{"compound": "rhombohedral BaCa2Mg2Sn2", "space_group": "No. 166", "system": "silver dopant on a magnesium site, on 1 of 8 sublattice sites", "method": "optB88-vdW", "remark": "doubtful: it includes the strain energy of another functional's geometry", "substitution energy [eV]": -0.40}
{"compound": "tetragonal HfMnIr2Co2Al2", "space_group": "No. 115", "system": "mercury dopant on an aluminum site (8-fold site), on 1 of 8 sublattice sites", "method": "PET-OMat-S (machine-learned potential)", "substitution energy [eV]": 3.17}
{"compound": "stannite Cu2CdSnTe4", "system": "zinc dopant on a cadmium site, on 1 of 4 sublattice sites", "method": "r2SCAN meta-GGA", "substitution energy [eV]": 0.05}
{"compound": "InSb-IV", "space_group": "Cmcm", "system": "P substituting for Sb (6-fold site), 1 in 12", "method": "HSE06 hybrid DFT", "substitution energy [eV]": 0.35}
{"compound": "Sc4GeTe3", "space_group": "Cmmm", "system": "I substituting for Te (site 2 of 2), 1 in 12", "method": "GGA-PBEsol", "substitution energy [eV]": 0.88}
{"compound": "tetragonal TiTaMo2", "space_group": "No. 123", "system": "niobium dopant on a tantalum site, on 1 of 8 sublattice sites", "method": "PET-OMat-S (machine-learned potential)", "substitution energy [eV]": 0.15}
{"compound": "trigonal VSi2", "space_group": "No. 153", "system": "lead dopant on a vanadium site, on 1 of 9 sublattice sites", "method": "DFT-LDA", "remark": "doubtful: it includes the strain energy of another functional's geometry", "substitution energy [eV]": 6.76}
{"compound": "cubic Ir3In7", "space_group": "No. 229", "system": "ruthenium dopant on an iridium site, on 1 of 12 sublattice sites", "method": "GGA-PBEsol", "remark": "doubtful: it includes the strain energy of another functional's geometry", "substitution energy [eV]": 0.65}
{"compound": "tetragonal Pt3Al", "space_group": "No. 127", "system": "silver dopant on an aluminum site, on 1 of 8 sublattice sites", "method": "r²SCAN+SOC", "remark": "doubtful: it includes the strain energy of another functional's geometry", "substitution energy [eV]": 3.39}
{"compound": "orthorhombic V2NbMoS8", "space_group": "No. 44", "system": "titanium dopant on a vanadium site, on 1 of 4 sublattice sites", "method": "r²SCAN+D3(BJ)", "remark": "doubtful: it includes the strain energy of another functional's geometry", "substitution energy [eV]": -0.77}
{"compound": "monoclinic LaCrOSe2", "space_group": "No. 12", "system": "tin dopant on a chromium site (12-fold site), on 1 of 6 sublattice sites", "method": "r2SCAN meta-GGA", "remark": "doubtful: it includes the strain energy of another functional's geometry", "substitution energy [eV]": 2.16}
{"compound": "trigonal Bi4SeS", "space_group": "No. 164", "system": "iodine dopant on a selenium site, on 1 of 6 sublattice sites", "method": "BLYP", "remark": "doubtful: it includes the strain energy of another functional's geometry", "substitution energy [eV]": -0.94}
{"compound": "trigonal SrMgAu2Ga2", "space_group": "No. 164", "system": "indium dopant on a magnesium site, on 1 of 9 sublattice sites", "method": "DFT-LDA", "remark": "doubtful: it includes the strain energy of another functional's geometry", "substitution energy [eV]": 0.94}
{"compound": "monoclinic Sn3Ge13", "space_group": "No. 8", "system": "aluminum dopant on a tin site (site 3 of 3), on 1 of 6 sublattice sites", "method": "r²SCAN+SOC", "remark": "doubtful: it includes the strain energy of another functional's geometry", "substitution energy [eV]": -0.03}
{"compound": "rhombohedral GeTe", "system": "indium dopant on a germanium site, on 1 of 27 sublattice sites", "method": "GGA-PBEsol", "remark": "doubtful", "substitution energy [eV]": -0.20}
{"compound": "Cr2AlC MAX phase", "space_group": "No. 194", "system": "rhenium dopant on an aluminum site, on 1 of 8 sublattice sites", "method": "r2SCAN meta-GGA", "remark": "doubtful: the cells may be in different spin or electronic states, so their differences needn't come from the stated change", "substitution energy [eV]": -0.03}
{"compound": "CsCl-type RuSi", "space_group": "No. 221", "system": "indium dopant on a silicon site, on 1 of 16 sublattice sites", "method": "DFT-LDA", "substitution energy [eV]": 2.08}
{"compound": "L12 Ni3In", "system": "palladium dopant on a nickel site, on 1 of 24 sublattice sites", "method": "optPBE-vdW", "remark": "doubtful: it includes the strain energy of another functional's geometry", "substitution energy [eV]": -0.35}
{"compound": "orthorhombic Sr2CuNi3Sb4", "space_group": "No. 21", "system": "platinum dopant on a nickel site (5-fold site), on 1 of 9 sublattice sites", "method": "DFT-LDA", "remark": "doubtful: it includes the strain energy of another functional's geometry", "substitution energy [eV]": -0.47}
{"compound": "trigonal MgZn5S5Se", "space_group": "No. 156", "system": "tellurium dopant on a selenium site, on 1 of 4 sublattice sites", "method": "r²SCAN+D3(BJ)-ATM", "substitution energy [eV]": 1.02}
{"compound": "Ti6Al7", "space_group": "R-3m", "system": "Ge substituting for Al (6-fold site), 1 in 28", "method": "r2SCAN meta-GGA", "substitution energy [eV]": 0.32}
{"compound": "triclinic BaRu2O8", "space_group": "No. 2", "system": "nitrogen dopant on an oxygen site (site 3 of 3), on 1 of 24 sublattice sites", "method": "r2SCAN meta-GGA", "substitution energy [eV]": 2.43}
{"compound": "tetragonal Ag6SnSb", "space_group": "No. 123", "system": "indium dopant on a tin site, on 1 of 4 sublattice sites", "method": "r2SCAN meta-GGA", "remark": "doubtful", "substitution energy [eV]": -0.26}
{"compound": "Ti2As", "space_group": "P31m", "system": "Sc substituting for Ti (12-fold site), 1 in 18", "method": "MACE-MPA-0 (machine-learned potential)", "substitution energy [eV]": 0.41}